Simulation summary

Compound  Space group  System  Functional  Theoretical band gap [eV]
HfSeS  P$\bar{3}$m1  (0001) biaxial strain, ε = +3%  r2SCAN+rVV10  1.05